amorphous oxide of In and Ga in the atomic ratio 2:1, In atom (bonded to 5 O; 2.92 Å from the defect) at interstitial H (charge -1; as H on metal; nearest metals Ga at 1.6 Å, In at 2.3 Å, In at 2.9 Å, In at 3.5 Å and In at 3.6 Å); DFT-r2SCAN (remark: not checked against measurements; a learned potential made the glass; usually not the lowest form at this charge; includes a lasting rearrangement of the glass; without the cell's charged background, about 0.2 eV higher per unit of positive charge; with the core hole its sign may differ); initial-state contribution to the In 1s binding energy shift from the average over In atoms in the defect-free film: -0.07 eV; In 1s BE shift (initial state only, same atom, defective minus pristine): -0.02 eV
amorphous mixed oxide of indium, gallium and zinc in the atomic proportions 3:2:1, In atom (bonded to 6 O; 3.85 Å from the defect) at an O vacancy holding one H (charge -1; as H on metal; the missing O was bonded to 1 In, 1 Ga and 1 Zn; nearest metals In at 1.9 Å, Ga at 2.0 Å, Zn at 2.4 Å, In at 2.5 Å and Ga at 3.0 Å); DFT-r2SCAN (remark: not checked against measurements; a learned potential made the glass; it may ionize in a larger cell; metals trap two of the electrons, and in HSE06 such forms are almost never as stable as charge +1; includes a lasting rearrangement of the glass; without the cell's charged background, about 0.2 eV higher per unit of positive charge; with the core hole its sign may differ); initial-state contribution to the In 1s binding energy shift from the average over In atoms in the defect-free film: 0.15 eV; In 1s BE shift (initial state only, same atom, defective minus pristine): 0.14 eV
amorphous oxide of In and Zn in the atomic ratio 5:1, In atom (bonded to 5 O; 3.47 Å from the defect) at an O vacancy holding two H (charge 0; as two H on metals; the missing O was bonded to 3 In; nearest metals In at 1.8 Å, In at 2.3 Å, In at 2.4 Å, In at 3.1 Å and In at 3.3 Å); DFT-r2SCAN (remark: not checked against measurements; a learned potential made the glass; with the core hole its sign may differ); initial-state contribution to the In 1s binding energy shift from the average over In atoms in the defect-free film: 0.01 eV; In 1s BE shift (initial state only, same atom, defective minus pristine): 0.23 eV
amorphous oxide of In and Zn in the atomic ratio 2:1, In atom (bonded to 5 O; 2.42 Å from the defect) at interstitial H (charge -1; as a hydroxyl; nearest metals Zn at 2.2 Å, In at 2.3 Å, In at 2.4 Å, In at 2.6 Å and Zn at 2.7 Å); DFT-r2SCAN (remark: not checked against measurements; a learned potential made the glass; it may ionize in a larger cell; metals trap two of the electrons, and in HSE06 such forms are almost never as stable as charge +1; includes a lasting rearrangement of the glass; without the cell's charged background, about 0.2 eV higher per unit of positive charge; with the core hole its sign may differ); initial-state contribution to the In 1s binding energy shift from the average over In atoms in the defect-free film: 0.43 eV; In 1s BE shift (initial state only, same atom, defective minus pristine): 0.26 eV
amorphous oxide of In and Ga in the atomic ratio 3:1, In atom (bonded to 5 O; to 6 O without the defect; 2.59 Å from the defect) at an O vacancy holding one H (charge +1; as H on metal; the missing O was bonded to 4 In; nearest metals In at 2.2 Å, In at 2.4 Å, In at 2.6 Å, In at 2.7 Å and Ga at 2.9 Å); DFT-r2SCAN (remark: not checked against measurements; a learned potential made the glass; without the cell's charged background, about 0.2 eV higher per unit of positive charge; with the core hole its sign may differ); initial-state contribution to the In 1s binding energy shift from the average over In atoms in the defect-free film: 0.11 eV; In 1s BE shift (initial state only, same atom, defective minus pristine): 0.46 eV
InGaZnO4 (amorphous, quench rate = 270 K/ps), In atom (bonded to 6 O; 3.83 Å from the defect) at an O vacancy with one H 4.0 Å away (charge -1; as H on metal; the missing O was bonded to 2 In and 1 Ga; the metals nearest to the vacant site are Zn at 1.7 Å, In at 2.0 Å, In at 2.5 Å, Zn at 3.0 Å and Ga at 3.5 Å); DFT-r2SCAN (remark: not checked against measurements; a learned potential made the glass; it may ionize in a larger cell; metals trap two of the electrons, and in HSE06 such forms are almost never as stable as charge +1; without the cell's charged background, about 0.2 eV higher per unit of positive charge; with the core hole its sign may differ); initial-state contribution to the In 1s binding energy shift from the average over In atoms in the defect-free film: -0.19 eV; In 1s BE shift (initial state only, same atom, defective minus pristine): -0.11 eV
amorphous mixed oxide of indium, gallium and zinc in the atomic proportions 3:1:1, In atom (neighbours O at 2.10, 2.17, 2.18, 2.18 and 2.26 Å; nearest metal In at 3.27 Å), melt-quench model no. 8, without defects; DFT-r2SCAN (remark: not checked against measurements; a learned potential made the glass); initial-state contribution to the In 1s binding energy shift from the average over In atoms in the defect-free film: 0.50 eV
amorphous mixed oxide of indium, gallium and zinc in the atomic proportions 5:1:6, In atom (bonded to 5 O; to 6 O without the defect; 3.91 Å from the defect) at interstitial H (charge -1; as a hydroxyl; nearest metals Zn at 2.3 Å, Zn at 2.4 Å, Zn at 2.5 Å, In at 2.5 Å and Zn at 2.8 Å); DFT-r2SCAN (remark: not checked against measurements; a learned potential made the glass; it may ionize in a larger cell; metals trap two of the electrons, and in HSE06 such forms are almost never as stable as charge +1; without the cell's charged background, about 0.2 eV higher per unit of positive charge; with the core hole its sign may differ); initial-state contribution to the In 1s binding energy shift from the average over In atoms in the defect-free film: 0.51 eV; In 1s BE shift (initial state only, same atom, defective minus pristine): 0.48 eV
amorphous mixed oxide of indium, gallium and zinc in the atomic proportions 4:1:1, In atom (bonded to 5 O and 1 H; to 6 O without the defect; 2.03 Å from the defect) at an O vacancy holding two H (charge +2; as one H on metal and a hydroxyl; the missing O was bonded to 4 In; nearest metals In at 2.1 Å, In at 2.3 Å, In at 2.5 Å, In at 2.6 Å and Ga at 3.3 Å); DFT-r2SCAN (remark: not checked against measurements; a learned potential made the glass; without the cell's charged background, about 0.2 eV higher per unit of positive charge; with the core hole its sign may differ); initial-state contribution to the In 1s binding energy shift from the average over In atoms in the defect-free film: 0.58 eV; In 1s BE shift (initial state only, same atom, defective minus pristine): 0.38 eV
amorphous mixed oxide of indium, gallium and zinc in the atomic proportions 10:1:1, In atom (bonded to 4 O and 1 H; to 5 O without the defect; 1.93 Å from the defect) at an O vacancy holding two H (charge +2; as one H on metal and a hydroxyl; the missing O was bonded to 2 In and 1 Ga; nearest metals Ga at 1.8 Å, In at 2.0 Å, In at 2.3 Å, In at 3.2 Å and In at 3.5 Å); DFT-r2SCAN (remark: not checked against measurements; a learned potential made the glass; without the cell's charged background, about 0.2 eV higher per unit of positive charge; with the core hole its sign may differ); initial-state contribution to the In 1s binding energy shift from the average over In atoms in the defect-free film: 0.30 eV; In 1s BE shift (initial state only, same atom, defective minus pristine): 0.43 eV
amorphous mixed oxide of indium, gallium and zinc in the atomic proportions 2:1:3, In atom (bonded to 5 O; to 6 O without the defect; 2.66 Å from the defect) at an O vacancy (charge +2; the missing O was bonded to 2 In and 1 Zn; nearest metals Zn at 2.4 Å, Zn at 2.6 Å, In at 2.7 Å, In at 3.0 Å and In at 3.1 Å); DFT-r2SCAN (remark: not checked against measurements; a learned potential made the glass; without the cell's charged background, about 0.2 eV higher per unit of positive charge; with the core hole its sign may differ); initial-state contribution to the In 1s binding energy shift from the average over In atoms in the defect-free film: 0.36 eV; In 1s BE shift (initial state only, same atom, defective minus pristine): 0.19 eV
amorphous mixed oxide of indium, gallium and zinc in the atomic proportions 1:2:1, In atom (with a share of the trapped electrons; neighbours O at 2.08, 2.19, 2.31 and 2.38 Å; nearest metal Ga at 2.71 Å; 3.11 Å from the defect) at an O vacancy holding one H (charge -1; as H on metal; the missing O was bonded to 1 In and 2 Ga; nearest metals Ga at 1.9 Å, In at 2.0 Å, Ga at 2.5 Å, Zn at 2.7 Å and In at 3.1 Å); DFT-r2SCAN (remark: not checked against measurements; a learned potential made the glass; metals trap two of the electrons, and in HSE06 such forms are almost never as stable as charge +1; includes a lasting rearrangement of the glass; without the cell's charged background, about 0.2 eV higher per unit of positive charge; with the core hole its sign may differ); initial-state contribution to the In 1s binding energy shift from the average over In atoms in the defect-free film: 0.13 eV; In 1s BE shift (initial state only, same atom, defective minus pristine): 0.39 eV
amorphous mixed oxide of indium, gallium and zinc in the atomic proportions 1:3:6, In atom (bonded to 4 O; 3.02 Å from the defect) at an O vacancy holding two H (charge +2; as one H on metal and a hydroxyl; the missing O was bonded to 4 Zn; nearest metals Zn at 1.8 Å, Zn at 2.1 Å, Zn at 2.7 Å, Zn at 2.9 Å and Ga at 3.5 Å); DFT-r2SCAN (remark: not checked against measurements; a learned potential made the glass; without the cell's charged background, about 0.2 eV higher per unit of positive charge; with the core hole its sign may differ); initial-state contribution to the In 1s binding energy shift from the average over In atoms in the defect-free film: 0.63 eV; In 1s BE shift (initial state only, same atom, defective minus pristine): 0.31 eV
amorphous In-Zn oxide (In:Zn = 1:2), In atom (bonded to 5 O; 3.20 Å from the defect) at an O vacancy holding two H (charge 0; as two H on metals; the missing O was bonded to 1 In and 3 Zn; nearest metals Zn at 1.8 Å, In at 1.8 Å, Zn at 2.2 Å, Zn at 2.7 Å and In at 3.2 Å); DFT-r2SCAN (remark: not checked against measurements; a learned potential made the glass; with the core hole its sign may differ); initial-state contribution to the In 1s binding energy shift from the average over In atoms in the defect-free film: 0.15 eV; In 1s BE shift (initial state only, same atom, defective minus pristine): 0.00 eV
amorphous mixed oxide of indium, gallium and zinc in the atomic proportions 2:3:1, In atom (bonded to 6 O; to 5 O without the defect; 3.54 Å from the defect) at an O vacancy (charge 0; the missing O was bonded to 2 In, 1 Ga and 1 Zn; nearest metals Zn at 1.6 Å, Ga at 1.7 Å, In at 2.4 Å, In at 2.6 Å and In at 3.5 Å); DFT-r2SCAN (remark: not checked against measurements; a learned potential made the glass; with the core hole its sign may differ); initial-state contribution to the In 1s binding energy shift from the average over In atoms in the defect-free film: 0.24 eV; In 1s BE shift (initial state only, same atom, defective minus pristine): 0.06 eV
amorphous mixed oxide of indium, gallium and zinc in the atomic proportions 5:1:3, In atom (bonded to 6 O; to 5 O without the defect; 3.09 Å from the defect) at interstitial H (charge -1; as a hydroxyl; nearest metals Zn at 2.3 Å, In at 2.6 Å, Ga at 2.8 Å, In at 2.9 Å and Zn at 3.0 Å); DFT-r2SCAN (remark: not checked against measurements; a learned potential made the glass; it may ionize in a larger cell; metals trap two of the electrons, and in HSE06 such forms are almost never as stable as charge +1; without the cell's charged background, about 0.2 eV higher per unit of positive charge; with the core hole its sign may differ); initial-state contribution to the In 1s binding energy shift from the average over In atoms in the defect-free film: -0.34 eV; In 1s BE shift (initial state only, same atom, defective minus pristine): -0.01 eV
amorphous mixed oxide of indium, gallium and zinc in the atomic proportions 2:1:2, In atom (bonded to 5 O; 3.21 Å from the defect) at interstitial H (charge +1; as a hydroxyl; nearest metals Zn at 2.5 Å, In at 2.6 Å, In at 2.7 Å, Zn at 2.9 Å and In at 3.1 Å); DFT-r2SCAN (remark: not checked against measurements; a learned potential made the glass; without the cell's charged background, about 0.2 eV higher per unit of positive charge; with the core hole its sign may differ); initial-state contribution to the In 1s binding energy shift from the average over In atoms in the defect-free film: -0.19 eV; In 1s BE shift (initial state only, same atom, defective minus pristine): -0.01 eV
amorphous mixed oxide of indium, gallium and zinc in the atomic proportions 1:1:2, In atom (with a share of the trapped electrons; neighbours O at 2.13, 2.18, 2.31, 2.39 and 2.46 Å; nearest metal Zn at 2.77 Å; 3.63 Å from the defect) at interstitial H (charge -1; as a hydroxyl; nearest metals Zn at 2.4 Å, Zn at 2.4 Å, Zn at 2.5 Å, Zn at 2.8 Å and In at 2.9 Å); DFT-r2SCAN (remark: not checked against measurements; a learned potential made the glass; it may ionize in a larger cell; metals trap two of the electrons, and in HSE06 such forms are almost never as stable as charge +1; includes a lasting rearrangement of the glass; without the cell's charged background, about 0.2 eV higher per unit of positive charge; with the core hole its sign may differ); initial-state contribution to the In 1s binding energy shift from the average over In atoms in the defect-free film: -0.08 eV; In 1s BE shift (initial state only, same atom, defective minus pristine): 0.20 eV
amorphous oxide of In and Ga in the atomic ratio 1:5, In atom (neighbours O at 2.11, 2.14, 2.16, 2.24, 2.34 and 2.36 Å; nearest metal Ga at 3.14 Å; 3.28 Å from the defect) at interstitial H (charge +1; as a hydroxyl; nearest metals Ga at 2.3 Å, Ga at 2.5 Å, In at 2.8 Å, Ga at 2.8 Å and In at 3.3 Å); DFT-r2SCAN (remark: not checked against measurements; a learned potential made the glass; includes a lasting rearrangement of the glass; without the cell's charged background, about 0.2 eV higher per unit of positive charge; with the core hole its sign may differ); initial-state contribution to the In 1s binding energy shift from the average over In atoms in the defect-free film: 0.23 eV; In 1s BE shift (initial state only, same atom, defective minus pristine): 0.33 eV
amorphous mixed oxide of indium, gallium and zinc in the atomic proportions 4:2:3, In atom (bonded to 4 O; to 5 O without the defect; 2.03 Å from the defect) at an O vacancy with one H 3.7 Å away (charge -1; as H on metal; the missing O was bonded to 1 In, 1 Ga and 2 Zn; the metals nearest to the vacant site are Zn at 1.6 Å, In at 2.0 Å, In at 2.2 Å, Zn at 2.3 Å and Ga at 3.0 Å); DFT-r2SCAN (remark: not checked against measurements; a learned potential made the glass; it may ionize in a larger cell; metals trap two of the electrons, and in HSE06 such forms are almost never as stable as charge +1; without the cell's charged background, about 0.2 eV higher per unit of positive charge; with the core hole its sign may differ); initial-state contribution to the In 1s binding energy shift from the average over In atoms in the defect-free film: 0.27 eV; In 1s BE shift (initial state only, same atom, defective minus pristine): 0.37 eV
glassy In2O3, In atom (bonded to 5 O; to 6 O without the defect; 3.10 Å from the defect) at interstitial H (charge -1; as a hydroxyl; nearest metals In at 2.5 Å, In at 2.7 Å, In at 2.8 Å, In at 2.9 Å and In at 2.9 Å); DFT-r2SCAN (remark: not checked against measurements; a learned potential made the glass; it may ionize in a larger cell; metals trap two of the electrons, and in HSE06 such forms are almost never as stable as charge +1; includes a lasting rearrangement of the glass; without the cell's charged background, about 0.2 eV higher per unit of positive charge; with the core hole its sign may differ); initial-state contribution to the In 1s binding energy shift from the average over In atoms in the defect-free film: 0.16 eV; In 1s BE shift (initial state only, same atom, defective minus pristine): -0.08 eV
amorphous In-Ga-Zn oxide (In:Ga:Zn = 1:4:1), In atom (bonded to 5 O; 3.44 Å from the defect) at an O vacancy (charge +2; the missing O was bonded to 2 Ga and 1 Zn; nearest metals Ga at 2.0 Å, Ga at 2.3 Å, Ga at 2.6 Å, Zn at 2.7 Å and In at 3.4 Å); DFT-r2SCAN (remark: not checked against measurements; a learned potential made the glass; includes a lasting rearrangement of the glass; without the cell's charged background, about 0.2 eV higher per unit of positive charge; with the core hole its sign may differ); initial-state contribution to the In 1s binding energy shift from the average over In atoms in the defect-free film: 0.33 eV; In 1s BE shift (initial state only, same atom, defective minus pristine): 0.15 eV
amorphous In-Zn oxide (In:Zn = 1:3), In atom (bonded to 5 O; 3.33 Å from the defect) (the lower in shift of 2 such) at an O vacancy holding two H (charge 0; as two H on metals; the missing O was bonded to 1 In and 3 Zn; nearest metals In at 2.0 Å, Zn at 2.1 Å, Zn at 2.1 Å, Zn at 2.3 Å and In at 3.3 Å); DFT-r2SCAN (remark: not checked against measurements; a learned potential made the glass; with the core hole its sign may differ); initial-state contribution to the In 1s binding energy shift from the average over In atoms in the defect-free film: 0.22 eV; In 1s BE shift (initial state only, same atom, defective minus pristine): 0.07 eV